First-principles data

compound & symmetry & system & method & mean outward displacement of first-shell atoms from the defect site [angstrom] & largest atomic shift in the host crystal [angstrom] \\
\hline
Ag₄Pd₅Pt & P4/mmm, No. 123 & neutral platinum-on-silver antisite (site 2 of 2), 40-atom simulation cell & r2SCAN & -0.021 & 0.053 \\
Sc5SiTe5 & P-1 & neutral Sc vacancy (site 2 of 3), 33-atom cell & r2SCAN & 0.006 & 0.093 \\
ordered Sn₀.₅Ge₀.₅Se₂ & P4̄2c, No. 112 & neutral tin-on-germanium antisite, 24-atom simulation cell & HSE06 & 0.164 & 0.169 \\
Fe13Si3 & Pm-3m & neutral Fe vacancy (site 4 of 4), 32-atom cell & PBEsol & -0.082 & 0.097 \\
Zr3TiAs4 & P3m1 & neutral As vacancy (site 2 of 4), 32-atom cell & r2SCAN & 0.067 & 0.083 \\
TaAgO₃ & R3̄c, No. 167 & neutral tantalum-site vacancy, 40-atom simulation cell & r2SCAN & 0.173 & 1.007 \\
GaPd₂La₅ & Fmmm, No. 69 & neutral lanthanum-site vacancy (14-fold site), 32-atom simulation cell & r2SCAN & -0.076 & 0.280 \\
ordered Sc₀.₂₅In₀.₃₇₅Ga₀.₃₇₅N & Cm, No. 8 & neutral nitrogen-site vacancy (site 6 of 8), 32-atom simulation cell & r2SCAN & -0.059 & 0.206 \\
GdCo2Si2 & I4/mmm & neutral Co-on-Gd antisite, 40-atom cell & PBEsol & -0.026 & 0.058 \\
NbPt12Al3 & P4/mmm & neutral Al vacancy (site 2 of 2), 32-atom cell & r2SCAN & -0.024 & 0.143 \\
SnSr₄P & P4/mmm, No. 123 & neutral tin-on-phosphorus antisite, 24-atom simulation cell & r2SCAN & 0.082 & 0.082 \\
Ni₄Ta₅P₄ & P1̄, No. 2 & neutral phosphorus-site vacancy, 26-atom simulation cell & r2SCAN & -0.078 & 0.094 \\
AlGa₆N₃P₄ & R3m, No. 160 & neutral nitrogen-site vacancy (site 2 of 3), 56-atom simulation cell & r2SCAN & -0.015 & 0.349 \\
Ni₅Rh₂Ir & I4/mmm, No. 139 & neutral rhodium-on-iridium antisite, 32-atom simulation cell & r2SCAN & 0.001 & 0.013 \\
YSc2AlN4 & Cmmm & neutral Al vacancy, 32-atom cell & r2SCAN & 0.221 & 0.292 \\
Ca2Au4Zn3Sn & P-4m2 & neutral Zn vacancy (8-fold site), 30-atom cell & r2SCAN & 0.027 & 0.114 \\